Crystal & Space group & System & Method & Remark & Result \\
\hline
cubic molybdenum silicide (Mo3Si) & Pm-3n, No. 223 & Ta-for-Si substitution & r²SCAN & - & net Bader charge of tantalum 0.61 e; atomic magnetic moment of tantalum 0 μ_B; relaxation volume ΔV_rel 8.2 Å³; d_min(Ta-Mo) 2.78 angstrom \\
α-GaN & - & Ag at an interstitial site, charge +2, spin 1/2, about Cs symmetry, nucleus: Ga with 4 N at 1.88 to 2.03 Å and 1 Ag at 2.53 Å, 4.24 Å from the atom with the most spin, mean of 2 alike & PBEsol on HSE06 geometries & - & ⁶⁹Ga quadrupolar coupling constant C_Q -30.6 MHz; site spin magnetisation (Voronoi-cell integration) 0.001 electrons \\
pristine InP (110) facet & - & O atom (bonded to H and C; donating an H bond to O) of intact adsorbed hexafluoroacetylacetone (enol), surface concentration Γ = 0.68 nm⁻² & HSE06 ΔSCF on r2SCAN+rVV10 geometries & its lab check passed, but had no case like this & binding energy E_b of the oxygen 1s level with respect to the vacuum level of the surface without adsorbates (calibrated to one measured line) 537.16 eV \\
P2O5-SiO2 glass with an atomic ratio Si:P of 8:1 (model composition Si32P4O74) & - & reaction Si-O + H2S → Si-SH + H-O of one molecule with one Si-O bond, one bond chosen as representative, 1.62 Å long, coordination 4 O at the attacked Si and 2 Si at the leaving O, angle at that O 141° & rev-vdW-DF2 on r2SCAN+rVV10 geometries & barely checked against measurements; the glass is a bond-switching model; other bonds change too; probably about 0.2 eV too low, to judge by coupled cluster on molecules & energy of the transition state with respect to the separated reactants (free molecule and glass) 2.18 eV; E_a (from the molecule's lowest state next to the bond) 1.58 eV \\
Ru(0001)-(2×2) with 0.25 ML of O in hcp sites & - & Cl atom (bonded to W, and to 2 Ru of the surface) of intact adsorbed WCl5, surface concentration Γ = 0.99 nm⁻² & r2SCAN+rVV10 & - & Cl-W bond distance 2.55 angstrom; distance from adsorbate Cl to the bonded surface Ru atom 2.46 angstrom; height z (z = 0 at the top heavy atom of the adsorbate-free surface) 1.0 angstrom \\
Si-O bond cleavage of cluster Si(CF3)(OH)2-OSiH3 (modelling a low-k film or a silane monolayer) by aqueous H3PO4 & - & microsolvated by 3 extra waters, 1 mol/L etchant, associative route & B3LYP-D4/C-PCM & this method missed its lab check & increase in Gibbs energy at 25 °C across the pair of points setting the barrier in ωB97M-V 49.2 kJ/mol \\
beta-N4Si3 & - & N vacancy adjacent to an O-for-N substitution, on N bonded to 3 Si at 1.73 Å on average and N bonded to 3 Si at 1.74 Å on average, magnetization 1 μB per cell at charge -1 and 0 μB per cell at charge -2 & r²SCAN & from an extrapolated curve; such barriers missed their lab check, and real ones can be far lower & height of the crossing point above the initial-state minimum in the configuration coordinate diagram, hole capture at q = -2 1.76 eV \\
monoclinic HfO2 & P21/c, No. 14 & As-for-Hf substitution, charge state +1 & r²SCAN & - & shortest As–O interatomic distance 1.81 angstrom; As–O stretching force constant for the nearest O atom 10.0 eV/Å²; As–O distance to the 2nd nearest O atom 1.84 angstrom; radial As–O force constant k_r (2nd closest neighbouring O atom) 7.0 eV/Å²; interatomic distance r(As–O) to the 3rd closest O atom 1.86 angstrom; k_stretch(As–O) for the 3rd nearest O 6.0 eV/Å² \\
ZrSi2 & Cmcm & free-standing 4.71 nm thick (010) film, 31 atomic layers, both faces Si-terminated and cut 2.14 Å above the next Zr layer & r²SCAN & - & geometry-optimised interlayer separation (layers 1 and 2 from the top) 2.234 angstrom; geometry-optimised interlayer separation (layers 2 and 3 from the top) 0.658 angstrom; geometry-optimised interlayer separation (layers 3 and 4 from the top) 1.586 angstrom \\
P replacing Cu at the Σ5 [001](310) symmetrical tilt boundary of fcc Cu & - & 0.20 nm² of GB area per P atom, stretched perpendicular to the GB plane at 0 K, in-plane lattice parameters fixed, bicrystal of 40 sites, 3.6 Å minimum width, GBs 12 Å apart, strain measured from the undoped bicrystal length, tension taken as positive & RPBE & - & stress along the loading direction at 0% strain 1.0 GPa; stress along the loading direction at 3% strain 4.9 GPa; stress along the loading direction at 6% strain 7.9 GPa; stress along the loading direction at 7.5% strain 8.9 GPa; stress along the loading direction at 8.25% strain 9.2 GPa; stress along the loading direction at 9% strain 7.6 GPa \\
CH3NH* splitting into CH3* and NH* on the (110) facet of D0₂₃-ZrAl3, Al-terminated & - & - & r2SCAN+rVV10//rev-vdW-DF2 & the same calculation in rev-vdW-DF2 missed its lab check & activation energy from the adsorbed reactant 2.28 eV \\
monoclinic O2Zr & P21/c, No. 14 & As-for-O substitution, O site, CN = 3 (Zr), d_avg = 2.09 Å, M = 1 μB (q = +2), 0 μB (q = +1) & HISS & it has rearranged away from the named sites; one charge is never the lowest (negative U); such values missed their lab check & structural relaxation energy of the q = +2 state from the atomic positions of the q = +1 state 1.15 eV; Huang-Rhys parameter for charge state +2, from the relaxed geometry of charge state +1 27; effective phonon energy at charge +2, +2/+1 configuration coordinate 37 meV; structural relaxation energy of the q = +1 state from the atomic positions of the q = +2 state 0.98 eV; Huang-Rhys parameter for charge state +1, from the relaxed geometry of charge state +2 31; effective phonon energy at charge +1, +2/+1 configuration coordinate 26 meV \\
indium gallium oxide (amorphous, 2 In per 1 Ga) & - & O atom (bonded to 2 In and 1 Ga at 1.90 to 2.22 Å), no defects, quench #8 & LAK on r2SCAN geometries & such values missed their lab check; a learned potential made the glass & ¹⁷O NMR quadrupolar coupling parameter C_Q 2.62 MHz \\
pristine AlN (10-10) facet & - & Cl atom (bonded to Al of the surface) of reacted SiHCl3 (split into Cl2HSi (on Al and N) and Cl (on Al)), surface concentration Γ = 1.08 nm⁻² & HSE06 ΔSCF on r2SCAN+rVV10 geometries & not checked against measurements; other products may be lower & Cl 2p3/2 XPS chemical shift referenced to the Cl atom bonded to Si in the free SiHCl3 molecule -2.80 eV \\
non-crystalline WO3 & - & one He atom & PBE0-D3(BJ) on r2SCAN+rVV10 geometries & not checked against measurements; a learned potential made the glass; its cells are open ones, with large voids; in some cells the top is approximate, as no saddle converged, or the barrier is only a lower bound for its path, or a lower path may be missing & median E_a for permeation (highest transition state on the easiest route through the glass vs. the free gas, n = 3 cells) -0.02 eV \\
dissociation of adsorbed Co(CH2CHCH2)(CO)3 into Co(CH2CHCH)(CO)3* and H* on the Co/Si-terminated (100) surface of CoSi at a H precoverage of 15.4 nm⁻² & - & lateral cell area: 1.56 nm² & rev-vdW-DF2 & this method missed its lab check on clean surfaces' barriers & apparent activation energy relative to the gas-phase reactant -0.06 eV; transition-state energy relative to that on the clean surface, both referenced to the gas phase 1.40 eV \\
precursor complex in the gas-phase ligand metathesis of ScH2Br with BH3 giving ScH3 and BH2Br & - & spin multiplicity 1 & ωB97X-D3(BJ) & - & molar entropy at 298 K and 1 bar referenced to the isolated reactants -142.6 J/(mol K); length of the additional Sc-B bond between the two reactants 2.24 angstrom; Sc–B Mayer BO (additional inter-reactant bond) 0.55; length of the additional Sc-H bond between the two reactants 2.10 angstrom; Sc–H Mayer BO (additional inter-reactant bond) 0.22; length of the additional H-B bond between the two reactants 1.26 angstrom \\
cubic gallium aluminum phosphide (Ga3AlP4) & P-43m, No. 215 & vanadium-for-Ga substitution, alloy with ordered site occupancies & HSE & this method missed its lab check & upper limit of the stable charge-state range 0.00 e; lower end of the stable charge-state range -1 e \\
bixbyite In2O3 & Ia-3 & Ga on In's site next to N on O's site, charge +2, spin 1/2, on the In site with 6 O at a mean 2.19 Å, about C1 symmetry, nucleus: Ga with 4 O at 1.91 to 2.05 Å and 1 N at 1.92 Å, part of the defect, 1.92 Å from the atom with the most spin & HSE & the isotropic part lacks core polarization & principal value of A(⁶⁹Ga) closest to zero -93.9 MHz; middle principal value of A(⁶⁹Ga) by magnitude -102 MHz; ⁶⁹Ga A-tensor eigenvalue of largest magnitude -104 MHz \\
low-cristobalite SiO2(101) (single-silanol coverage: 4.9 nm⁻²) & - & gain peak (mostly the umbrella of CH3 bonded to Al) in the infrared difference spectrum (after less before, reacting groups only, field normal to the surface, 20 cm-1 line width) of the step O-SiMe3* + AlMe3 → O-AlMe2* + SiMe4 (earlier: SiMe3(NMe2) binds at O-H and loses NMe2 as HNMe2), A_cell = 1.6 nm² & r2SCAN+rVV10 & not checked against measurements; the product may have lower forms & IR intensity gain per cell, expressed as a single line of equal peak height 13 km/mol \\
fluorinated anatase TiO2(101) carrying 10.3 F/nm² & - & reaction Ti* + 4 F* + 3 SiI4(g) → Ti vacancy + TiFI3(g) + 3 SiFI3(g) at a top Ti atom (originally bonded to 4 O and 2 F), A = 1.16 nm² per surface cell & RPBE//r2SCAN+rVV10 & r2SCAN+rVV10 missed its lab check on which materials etch & energy of the overall reaction per atom removed 0.72 eV \\
polar orthorhombic (Pca21) Hf0.75Zr0.25O2 with Sr on 3.12% of the cation sites and compensating vacancies on 1.56% of the O sites & - & stress-free, one quasi-random Hf23Zr8SrO63 cell, uniform polarization reversal with oxygen crossing the cation planes, through Pbcm & DFT-LDA & the same calculation in r2SCAN+rVV10 missed its lab check; real films switch at far lower fields & homogeneous-switching coercive field from the path's steepest slope, forward 18.2 MV/cm; intrinsic E_c from the steepest slope of the path (backward) 18.2 MV/cm \\
gas-phase reaction Hf(MeCp)2(CH3)2 + Si(OH)2(OSiH3)2 → Hf(OSi(OH)(OSiH3)2)(MeCp)2(CH3) + CH4 & - & second reactant: a molecular model of a geminal silanol; surface modeled: silica & ωB97M-V//ωB97X-D3(BJ) & not checked against measurements & H(products) − H(reactants) at 298 K -213.9 kJ/mol; Gibbs free energy of the products relative to the reactants at 100 °C and 1 bar -187.0 kJ/mol; Gibbs free energy of the products relative to the reactants at 200 °C and 1 bar -178.5 kJ/mol; Gibbs free energy of the products relative to the reactants at 300 °C and 1 bar -169.7 kJ/mol; Gibbs free energy of the products relative to the reactants at 400 °C and 1 bar -160.6 kJ/mol \\
gas-phase abstraction Ir(EtCp)(CO)2 + Cl → Ir(cyclo[C(CH2CH2)CHCHCHCH])(CO)2 + HCl & - & - & transition-state theory with Eckart tunneling on r2SCAN-D4//ωB97X-D3(BJ) & not checked against measurements; the pair may be trapped as a complex & log10(k_∞/cm³ molecule⁻¹ s⁻¹) at 100 °C -9.4; log10(k_∞/cm³ molecule⁻¹ s⁻¹) at 200 °C -9.4; log10(k_∞/cm³ molecule⁻¹ s⁻¹) at 300 °C -9.4; log10(k_∞/cm³ molecule⁻¹ s⁻¹) at 400 °C -9.4 \\